With HSE06, we obtain for the Zn_{Ga}–Zn_{Ga} center in InGaZnO4 (P2/m) (Ga and Zn ordered in rows, charge 0, spin 1, about C2h symmetry, nucleus: O with 1 Ga at 1.88 Å and 3 Zn at 1.95 to 2.20 Å, 2.8 Å from the atom with the most spin, mean of 4 alike) a local p-channel spin population (PAW-sphere projection) of 0.028 electrons.

With rev-vdW-DF2, we obtain for CH3NCCH2 adsorbed on Si-terminated MnP-type RhSi(011) (axes b < a < c) (remark: this method missed its lab check on binding energies) an adsorption free energy in the harmonic approximation at 200 °C and 10 Pa of -0.78 eV, an adsorption free energy in the harmonic approximation at 300 °C and 10 Pa of -0.49 eV and an adsorption free energy in the harmonic approximation at 400 °C and 10 Pa of -0.19 eV.

Calculations on the gas-phase reaction Al(CH3CH(CH3)O)(CH3)2 + cyclo[NHSiH2NHSiH2] → Al(NHSiH2NHSiH2OCH(CH3)2)(CH3)2 (second reactant: a molecular model of a silazane ring of two Si; surface modeled: silicon nitride) with ωB97X-D3(BJ) (remark: a structure keeps a stray imaginary mode) yield a bond distance d(Si–N) (reactant 2, reacting bond) of 1.73 Å, a MBO(Si–N) for the reacting bond in the second reactant of 1.05 and a q_Hirshfeld(Si) at the reaction site in reactant 2 of 0.42 e.

Calculations on the reaction Ru(tmm)(CO)3 → Ru(tmm)(CO)2* + CO (Ru(tmm)(CO)3 = tricarbonyl(trimethylenemethane)ruthenium) on (101) surface of α-cristobalite SiO2 with 4.9 Si–H bonds per nm² (surface cell area 1.63 nm², p = 10 Pa) with transition-state theory on r2SCAN+rVV10 (remark: this method missed its lab check on sticking probabilities; a higher saddle may lie on the way) yield an activation energy of the reaction from the adsorbed state, from the local Arrhenius slope at 250 °C of 1.88 eV, a log10 of the attempt frequency for reaction from the adsorbed state in s⁻¹ at 250 °C of 13.8, a common logarithm of the forward reaction rate coefficient (per second, from the adsorbed state) at 250 °C of -4.3 and a log10 of the probability of reaction per gas-surface collision at 250 °C of -18.1.

With ωB97M-V/C-PCM//B3LYP-D4, we obtain for neutral aqueous hydrolysis of InF2(H2O)–OIn(OH)2(H2O) (a cluster mimicking In2O3) at the In–O bond (hydrolytic cleavage in neat water with 3 additional explicit waters) (remark: this method missed its lab check; the change with temperature is unreliable; the metal has fewer neighbors than in many solids, so may react far more easily than its film; the metal may hold too few waters; ωB97M-V's barriers on metals are below measured ones; forms with a further bridge, which can be much lower, were left out) a decadic logarithm of the Eyring–Polanyi rate per bond in s⁻¹ at 80 °C in neat water of 4.1 and a decadic logarithm of the Eyring–Polanyi rate per bond in s⁻¹ at 160 °C in neat water of 5.6.

Calculations on substitutional hydrogen on an oxygen site, H_O, in amorphous indium gallium zinc oxide (In:Ga:Zn = 4:2:3) (H attached to both Zn (1.62 Å) and In (2.01 Å), 2.65 Å from the closest O, charge state q = +1) with r2SCAN (remark: a learned potential made the glass; this method's wavenumbers just missed their lab check) yield a maximum harmonic vibrational wavenumber of H of 1642 cm-1 and a net Bader charge of H of -0.45 e.

Calculations on the aqueous cleavage of the Si-O bond of Si(OSiH3)(OH)2-OSiH3 (a cluster model of SiO2) by H2SO4 (3 further explicit waters, etchant at 1 mol/L, its parts already together, associative path) with ωB97M-V/C-PCM//B3LYP-D4 (remark: this method missed its lab check) yield a Gibbs free energy of the reactant complex relative to the separated reactants at 25 °C of 11.9 kJ/mol, a first transition-state Gibbs energy referenced to infinitely separated reactants (silicon–oxygen bond formation and 2 hydrogen transfers, 25 °C) of 73.9 kJ/mol, a free energy of the adduct intermediate relative to the isolated reactants at 25 °C of 65.0 kJ/mol, a ΔG‡(TS2) with respect to the separated reactants for Si–O bond scission at 25 °C of 68.2 kJ/mol and a relative Gibbs energy of the post-reaction complex (25 °C, separated reactants as zero) of 34.0 kJ/mol.

With r2SCAN-D4/SMD//B3LYP-D4, we obtain for the aqueous reaction H3PO4 + [Ga(OH)3(NH2)]⁻ → NH3 + [P(O)(OH)2(OGa(OH)3)]⁻ (1 M in pure H2O, no dissociation, no explicit solvent waters) (remark: checked against only a few measurements) a Gibbs free energy change for the reaction at 25 °C of -109.9 kJ/mol.

With HSE06 on r2SCAN+rVV10 geometries, we obtain for Er in place of Li at the 180° domain wall on (11-20) in R3c LiNbO3 (the Y wall, charge +2, defect at (0.25, 0.25, 0.25) of the non-polar parent's rhombohedral cell, one defect per 82 Å² of wall) (remark: not checked against measurements; uncorrected for its images' field, which can attract the wall) an E_b to the domain wall (positive if attractive) of 0.031 eV and an absolute energy difference between the two domains of 0.001 eV.

Calculations on an isolated [110] wire in vacuum, 1.46 nm in diameter, of NiAl (Pm-3m) (58-atom Al29Ni29 repeat unit) with RPBE on rescaled r2SCAN geometries (remark: not checked against measurements) yield a formation energy per atom relative to the parent bulk crystal at 0 K of 0.390 eV atom⁻¹ and a surface excess energy based on nominal area at 0 K of 1.88 J/m^2.

With RPBE on rescaled PBEsol geometries, we obtain for a free-standing 1.31 nm diameter [110] nanowire of CoAl (Pm-3m) (48 atoms per repeat, as Al24Co24) a highest atom-resolved magnetic moment of 1.38 μ_B, a lowest site magnetic moment (largest moment taken as positive) of -0.23 μ_B and a summed site magnetic moments Σm_i per 48-atom cell of 8.82 μ_B.

Calculations on wurtzite AlN with Zn on 16.7% of the cation sites and Zr on 16.7% of the cation sites ((0001) film at +1% biaxial strain, one quasi-random Al32Zn8Zr8N48 cell) with r2SCAN+rVV10 yield an effective coordination number of N of 3.8 and an average bond distance of N to its bonded neighbors of 1.946 Å.